{"compound": "Ti4NiPd", "space_group": "P4/mmm", "method": "r2SCAN", "formation energy [eV/atom]": -0.38}
{"compound": "bismuth indium fluoride BiInF₄", "space_group": "C2/c, No. 15", "method": "r²SCAN+SOC", "formation energy [eV/atom]": -2.18}
{"compound": "Au₂Zn₄GeSi", "space_group": "P6̄m2, No. 187", "method": "HSE06", "formation energy [eV/atom]": 0.16}
{"compound": "CrIr5", "space_group": "Cmmm", "method": "LDA", "remark": "doubtful: it includes the strain energy of another functional's geometry", "formation energy [eV/atom]": -0.11}
{"compound": "lanthanum lutetium iron oxide LaLuFe₂O₆", "space_group": "R32, No. 155", "method": "LAK", "remark": "doubtful: it includes the strain energy of another functional's geometry", "formation energy [eV/atom]": -2.79}
{"compound": "AlB₂PAs₂", "space_group": "Imm2, No. 44", "method": "r2SCAN", "formation energy [eV/atom]": -0.22}
{"compound": "zirconium copper germanide ZrCuGe", "space_group": "P6₃/mmc, No. 194", "method": "AM05", "remark": "doubtful: it includes the strain energy of another functional's geometry", "formation energy [eV/atom]": -0.61}
{"compound": "TaNb₃C₂N₂", "space_group": "P6̄m2, No. 187", "method": "PBEsol", "formation energy [eV/atom]": -0.95}
{"compound": "magnesium cadmium zinc sulfide Mg₂CdZnS₄", "space_group": "I4̄2m, No. 121", "method": "r²SCAN+D3(BJ)", "formation energy [eV/atom]": -1.32}
{"compound": "barium zinc bismuth phosphide Ba₂Zn₄BiP₃", "space_group": "C222, No. 21", "method": "r2SCAN", "formation energy [eV/atom]": -0.48}
{"compound": "Ru₇Cu intermetallic", "space_group": "Fm3̄m, No. 225", "method": "HSE06", "remark": "doubtful: it includes the strain energy of another functional's geometry", "formation energy [eV/atom]": 0.35}
{"compound": "In3BN2P2", "space_group": "P3m1", "method": "r2SCAN", "formation energy [eV/atom]": -0.03}
{"compound": "AuLi₂PSe₄", "space_group": "I4̄2m, No. 121", "method": "PBEsol", "formation energy [eV/atom]": -0.47}
{"compound": "Rb2MoF4Br2", "space_group": "I4/mmm", "method": "HSE06", "formation energy [eV/atom]": -2.34}
{"compound": "lanthanum iron aluminum oxide La₂FeAlO₆", "space_group": "I4/m, No. 87", "method": "r²SCAN+rVV10", "remark": "not the ground state", "formation energy [eV/atom]": -3.25}
{"compound": "Sc₂ZnGeO₆", "space_group": "R3, No. 146", "method": "LDA", "remark": "doubtful: it includes the strain energy of another functional's geometry", "formation energy [eV/atom]": -2.88}